Simulation summary

When W5O11(PO4)2 (P21/c) is calculated with r²SCAN+U, the net spin moment (with spin-orbit coupling) is 1.81 μB per formula unit.
We ran r²SCAN on NbTh3N6 (Cmc21, #36) and found that its net spin moment (with spin-orbit coupling) is 0.82 μB per formula unit.
We ran r²SCAN on Ba3Sr6Pt (R-3m) and found that its net spin moment (with spin-orbit coupling) is 1.38 μB per formula unit.
We ran r²SCAN on Sr8Rh3TaO16 (I-4) and found that its net spin moment (with spin-orbit coupling) is 1.92 μB per formula unit.
We ran r²SCAN on La3AlSn3 (C2/m) and found that its net spin moment (with spin-orbit coupling) is 0.47 μB per formula unit.
When Pu3Rb2AsO12 (P-1, #2) is calculated with r²SCAN+U, the net spin moment (with spin-orbit coupling) is 6.62 μB per formula unit.
When MgRh2Bi2 (Pmmn) is calculated with r²SCAN, the net spin moment (with spin-orbit coupling) is 0.28 μB per formula unit.
We ran r²SCAN+rVV10 on Sr5AuAs2O (Cmc21) and found that its net spin moment (with spin-orbit coupling) is 0.54 μB per formula unit.
We ran r²SCAN+rVV10 on Mn2Te3 (C2/m) and found that its net spin moment (with spin-orbit coupling) is 8.06 μB per formula unit.
When Sr3Ca4Bi4 (Immm) is calculated with r²SCAN+rVV10, the net spin moment (with spin-orbit coupling) is 1.99 μB per formula unit.
We ran r²SCAN on PtY4 (I-42d, #122) and found that its net spin moment (with spin-orbit coupling) is 1.09 μB per formula unit.
When SnLa4CSb (Cmcm, #63) is calculated with r²SCAN, the net spin moment (with spin-orbit coupling) is 0.37 μB per formula unit.
We ran r²SCAN+U on Pu3NaRb4O12 (C2/m, #12) and found that its net spin moment (with spin-orbit coupling) is 2.74 μB per formula unit.
We ran r²SCAN+U on Pu3K2O6 (C2/m, #12) and found that its net spin moment (with spin-orbit coupling) is 13.57 μB per formula unit.
We ran r²SCAN on Np3InRb2O12 (C2/m, #12) and found that its net spin moment (with spin-orbit coupling) is 0.05 μB per formula unit.
When Ru4WTa5 (P4/mmm, #123) is calculated with r²SCAN, the net spin moment (with spin-orbit coupling) is 1.32 μB per formula unit.